First-principles data

* θ-Al2O3 (C2/m), Hf on Al's site, charge 0, spin 1/2, on the Al site with 6 O at a mean 1.93 Å, about Cs symmetry, nucleus: O with 3 Al at 1.78 to 1.84 Å, 3.15 Å from the atom with the most spin: r2SCAN on HSE06 geometries quadrupole coupling eQVzz/h of ¹⁷O 3.32 MHz, net spin on the atom (in its Voronoi cell) 0.082 electrons
* the reaction 3 HfSi(s) + SiCl4(g) → 2 HfSi2(s) + HfCl4(g): rev-vdW-DF2 (remark: this method missed its lab check, putting depositions too far uphill) electronic reaction energy -1.18 eV, reaction free energy with each gas at 1 bar (200 °C) -1.35 eV, reaction free energy with each gas at 1 bar (300 °C) -1.38 eV, reaction free energy with each gas at 1 bar (400 °C) -1.42 eV
* diamond (Fd-3m) with Bi_C defects at a concentration of 2.8×10²¹ cm⁻³ (site fraction 1.56%), non-SOC calculation, ordered array of neutral impurities, host at its undoped r2SCAN lattice constants: LAK on r2SCAN geometries (remark: not checked against measurements; its carriers are neither clearly free nor bound) mean energy of the Bi s level in the conduction band (above the valence band edge) 4.51 eV, bottom of the Bi s level in the conduction band (above the valence band edge) 3.93 eV, top of the Bi s level in the conduction band (above the valence band edge) 4.74 eV, filling of the Bi s level in the conduction band 22 %, share on Bi of the Bi s level in the conduction band 33 %
* Pd_5/α-cristobalite SiO₂(101), F coverage 4.9 per nm², best structure from the search, no reaction with the substrate: r2SCAN+rVV10 (remark: this method missed its lab check; this method wrongly makes the bulk metal magnetic) energy per atom relative to the bulk metal 2.21 eV
* gallium on the hafnium site near the interface of a-HfO₂ on a-In₃GaZn₂O₈, at a depth of 1.4 Å in amorphous HfO₂ from interface 1, 6-fold coordinated by O: HISS (remark: one site in one model; the same calculation in HSE06 missed its lab check) transition level above valence band of amorphous In3GaZn2O8 (0/-1) 0.76 eV
* wurtzite ZnO (P63mc), Cu on Zn's site next to a vacancy of O, charge 0, spin 1/2, about Cs symmetry, nucleus: Zn with 4 O at 1.96 to 2.00 Å, 3.22 Å from the atom with the most spin, mean of 2 alike: HSE06 hybrid DFT (remark: this charge is never the stable one; the isotropic part lacks core polarization) principal ⁶⁷Zn hyperfine value (smallest in size) -1.27 MHz, principal ⁶⁷Zn hyperfine value (middle in size) -1.50 MHz, principal ⁶⁷Zn hyperfine value (largest in size) -2.13 MHz
* amorphous indium gallium zinc oxide with an atomic ratio of In:Ga:Zn = 1:3:6, O atom (neighbours Zn at 1.92 Å (which has 4 O), Zn at 1.97 Å (4 O), Ga at 2.03 Å (5 O), In at 2.23 Å (6 O)), defect-free, melt-quenched sample 5, broadened by 1 eV, energy scale aligned to the experimental peak of ZnO: r2SCAN with a full core hole (remark: not checked against measurements; a learned potential made the glass) peak cross-section of the O K-edge absorption (1st of 2 peaks) 1.16 Mb, peak cross-section of the O K-edge absorption (2nd of 2 peaks) 0.71 Mb
* monoclinic HfO₂, Y–W complex (Y_Hf–W_Hf), charge 0, spin 1/2, about C1 symmetry, nucleus: O with 1 W at 1.96 Å, 1 Hf at 2.04 Å and 1 Y at 2.19 Å, 1.96 Å from the atom with the most spin: r2SCAN on HSE06 geometries (remark: in a test radical the isotropic part was over 25% off the all-electron value) isotropic ¹⁷O hyperfine coupling a -0.78 MHz, axial ¹⁷O hyperfine coupling b (A∥ = a + 2b) -3.92 MHz
* CuAu-type GaInAs2, technetium-for-gallium substitution, In and Ga in alternate (001) planes (the real alloy is mostly random), charge 0, atom: As with 1 Tc at 2.40 Å, 1 Ga at 2.50 Å and 2 In at 2.65 Å, 2.4 Å from the defect: HSE06 ΔSCF on r2SCAN geometries (remark: such values missed their lab check; one k-point can split like atoms by about 0.3 eV) core-level As 3d binding-energy shift (relative to the perfect crystal) -0.11 eV
* reaction of H₃O⁺(aq) with the TiO₂ model cluster Ti(OH)₃-OTi(OH)₃ that hydrolyzes the Ti–O bond, 1 M etchant, +2 explicit H2O, hydrolytic cleavage: ωB97M-V/SMD//B3LYP-D4 (remark: this method missed its lab check; the change with temperature is unreliable; the metal has fewer neighbors than in many solids, so may react far more easily than its film; the metal may hold too few waters; ωB97M-V's barriers on metals are below measured ones; forms with a further bridge, which can be much lower, were left out) Gibbs energy barrier at 80 °C (largest rise from the reactants or any minimum reached first) 32.1 kJ/mol, log10 of the Eyring rate per bond in s⁻¹ (80 °C, 1 mol/L of etchant) 8.1, Gibbs energy barrier at 160 °C (largest rise from the reactants or any minimum reached first) 32.5 kJ/mol, log10 of the Eyring rate per bond in s⁻¹ (160 °C, 1 mol/L of etchant) 9.0
* a single In adatom on TiN(111), with a full layer of F in the places of the next N: transition-state theory on r2SCAN+rVV10 (remark: this method missed its lab check on barriers; an idealized termination; only a scale, as the barrier is under 3 kT) rate per path of hopping in the easiest direction (100 °C) 1.1e+11 s⁻¹, rate per path of hopping in the easiest direction (250 °C) 2.1e+11 s⁻¹, rate per path of hopping in the easiest direction (400 °C) 3.1e+11 s⁻¹
* the reaction Cu(dmap)* → Cu(CH3N(CH3)CH2C(CH3)O)* + H* on Al/Cu-terminated η2-CuAl(001) (axes b < c < a), dmap: 1-dimethylamino-2-propoxide: harmonic transition-state theory on rev-vdW-DF2 (remark: this method missed its lab check on barriers; the barrier may be too low, as DFT didn't follow the whole path) log10 of the forward rate constant in s⁻¹ (200 °C) 0.2, log10 of the forward rate constant in s⁻¹ (300 °C) 2.5, log10 of the forward rate constant in s⁻¹ (400 °C) 4.1, log10 of the backward rate constant in s⁻¹ (300 °C, per site at unit coverages) 5.0
* water attack facilitated by HF(aq) on the SiN_x model cluster Si(NHSiH₃)₂F-NHSiH₃ with rupture of the Si–N bond, associative attack at 1 molar etchant, with 3 more water molecules included explicitly: LC-ωPBE-D3(BJ)/SMD//B3LYP-D4 (remark: this method missed its lab check; another of the molecules may react from a side branch more easily; ωB97M-V's Si-N barriers are far below those from measured etch rates) Gibbs energy barrier at 25 °C (largest rise from the reactants or any minimum reached first) 58.2 kJ/mol
* amorphous Ga-Zn oxide (Ga:Zn = 5:1), Ga atom (bonded to 5 O; 2.90 Å from the defect) at interstitial H (charge -1; as a hydroxyl; nearest metals Ga at 2.4 Å, Ga at 2.5 Å, Ga at 2.6 Å, Ga at 2.6 Å and Ga at 2.9 Å): LAK on r2SCAN geometries (remark: such values missed their lab check; a learned potential made the glass; metals trap two of the electrons; includes a lasting rearrangement of the glass) quadrupole coupling C_Q of ⁷¹Ga 13.4 MHz
* a shorted capacitor of polar (Pca21) Hf0.5Zr0.5O2 (001) between RuAl(110) electrodes, 8 cation planes thick, ordered alloy, CsCl-type RuAl strained to fit the film, abrupt single-domain model, polarization counted from cubic fluorite, with 1/2 O added and 1/2 H added for each outermost cation at its top interface, polarized away from the top interface: TASK on r2SCAN+rVV10 geometries (remark: not checked against measurements) out-of-plane electric field in the film (negative if it opposes the polarization) 0.4 MV/cm
* a-Sc₂O₃, one Ne atom, at one cell's bottleneck, in a ring of 5 Sc and 5 O atoms, centred 1.52 Å from the nearest atom of the undisturbed glass, closest contact Ne to Sc 2.18 Å: rev-vdW-DF2 on r2SCAN+rVV10 geometries (remark: not checked against measurements; a learned potential made the glass; bonds of the glass change; one of the path's saddles is unconfirmed, so the barrier may be too low; a lower path may be missing) barrier to permeation (highest point of the easiest path through the glass, relative to the free gas) 2.74 eV, barrier to diffusion (highest point of the easiest path through the glass, relative to the lowest site) 2.30 eV